First-principles data

trigonal Pb₆STe₅ in P3̄m1, Sb replacing Pb (Sb(Pb)) (site 2 of 3), site fraction 1/24
functional: HSE06
computed largest eigenvalue gap in the neighborhood of the Fermi level: 0.951 eV
computed electronic gap between occupied and empty levels: 0.000 eV

tetragonal RhAg₂Zn₅ in I4/mmm, (100)-oriented surface, 3.9 Å thin film
functional: PBEsol
electron work function: 4.1 eV

tetragonal Rh₄NiIn₅ in P4/mmm, Al replacing In (Al(In)) (site 1 of 3), site fraction 1/20
functional: r²SCAN
a-axis length: 3.147 Å
cell length c: 16.20 Å
average distance from the dopant site to its 8 nearest neighbors: 2.678 Å
lattice volume change on a per-atom basis: -0.928 %

La2Zn2In in P4/mbm, (100) surface, 14.4 Å film
functional: PBEsol
electron work function: 2.9 eV

Si (silicon), (311)-oriented surface, H-terminated 13.1 Å slab
functional: LDA
remark: doubtful: it includes the strain energy of another functional's geometry
surface energy referenced to the bulk and molecular H₂: 0.263 J/m^2

triclinic Sr₂Pt₈Sb₅P₇ in P1
functional: PET-OMat-S (machine-learned potential)
incompressibility: 113 GPa

trigonal HgZn₃STe₃ in P3m1, neutral vacant Zn site (Va(Zn)) (next to 3 S and 1 Te), 32-atom host supercell
functional: r²SCAN
mean radial displacement of the defect's first coordination shell (positive outward): 0.053 Å
maximum change in position of a host atom: 0.250 Å

orthorhombic Rb₂NiSb₂ in Cmcm
functional: PBEsol
shear modulus (VRH average): 9.63 GPa
E_Hill: 24.53 GPa
Hill-averaged Poisson ratio: 0.274
longitudinal acoustic velocity (polycrystalline average): 2.545 km s⁻¹
v_t (polycrystal): 1.420 km s⁻¹
elastic-constant Debye temperature T_D: 146.9 K

monoclinic CaMg₆Cu₆ in C2/m, Fe replacing Cu (Fe(Cu)) (site 2 of 2), site fraction 1/12
functional: r²SCAN
a-axis length: 10.59 Å
lattice parameter b: 9.184 Å
cell length c: 5.159 Å
average distance from the dopant site to its 10 nearest neighbors: 2.702 Å
lattice volume change on a per-atom basis: 0.539 %

trigonal RbMgCrBr₆ in P312
functional: PET-OMat-S (machine-learned potential)
ΔE_f: -1.4 eV/atom

monoclinic In₃Ga₂As₄Sb in Cm, (010)-oriented surface, 4.2 Å thin film
functional: HSE06
computed smallest direct gap: 2.240 eV

rhombohedral ScInSe₂ in R3̄m
functional: SevenNet-0 (machine-learned potential)
incompressibility: 38 GPa

Hg4SSe3 in P3m1, As substituting for S, 1 in 4
functional: PET-MAD-S 1.6 (machine-learned potential)
substitutional energy: 1.0 eV

tetragonal Zn₂SnGeAs₄ in I4̄
functional: PBEsol+D3
ΔE_f: -0.1 eV/atom

monoclinic LuO₂ in C2/m
functional: r²SCAN
a-axis length: 6.762 Å
lattice parameter b: 3.577 Å
cell length c: 6.035 Å

BaFeCoP2 in I-4m2, neutral Co-on-Fe antisite, 25-atom cell, from the pure elements
functional: PBEsol
defect formation enthalpy ΔH_f: 0.1 eV

rhombohedral Cd₂In₂O₅ in R3m, (112̄0)-oriented surface, 7.1 Å thin film
functional: HSEsol+SOC
computed smallest direct gap: 1.887 eV

melilite-type Sr₂CuSi₂O₇
functional: PBEsol
net magnetic moment μ: 0.1 μ_B/atom

rhombohedral Pd₄In₃ in R3̄, Pb replacing In (Pb(In)), site fraction 1/12
functional: r²SCAN+SOC
density of states within about 0.4 eV of the Fermi energy: 0.334 states/eV per atom

tetragonal Zr₂Co₂Sn in P4/mbm
functional: r²SCAN+rVV10
ΔE_f: -0.4 eV/atom

monoclinic Rb₅H₃Cl₂ in C2/m, neutral vacant H site (Va(H)) (6-fold site), 30-atom host supercell
functional: SCAN+rVV10
net spin magnetisation per cell: 1.001 μB
maximum local spin moment: 0.016 μB

rhombohedral In₃Al₄AsSb₆ in R3m, neutral Cu interstitial defect (Cuᵢ), 42 atoms per supercell, pure elements as reference
functional: r²SCAN
remark: doubtful
defect formation enthalpy ΔH_f: 1.7 eV

monoclinic Mn₃Ga in P2₁/m, In replacing Ga (In(Ga)), site fraction 1/8
functional: PBEsol
remark: doubtful
substitutional energy: 1.5 eV

Cd2P2O7 in P-1, neutral P vacancy (site 2 of 2), 44-atom cell, from the pure elements
functional: PBEsol
remark: doubtful: the cell isn't fully relaxed
defect formation enthalpy ΔH_f: 11.3 eV